Simulation summary

monoclinic ordered Mg$_{0.6}$Hg$_{0.4}$Se$_{0.6}$Te$_{0.4}$ [Cm, no. 8]
functional: PET-OMat-S (machine-learned potential)
min. optical phonon freq. at Γ (imag. as negative): 20.50 cm^-1

trigonal O$_{3}$Sn$_{5}$Zr [P31m, no. 157]
functional: vdW-DF2
ΔH$_{f}$: -1.1 eV/atom

rhombohedral ordered Ti$_{1.5}$Zr$_{1.5}$Au [R32, no. 155]
functional: PET-MAD-S 1.6 (machine-learned potential)
remark: without LO-TO splitting
maximum zone-center phonon frequency (no LO-TO splitting): 246 cm^-1

SnHgS2 [P3m1]
functional: WC
calculated energy gap: 0.3 eV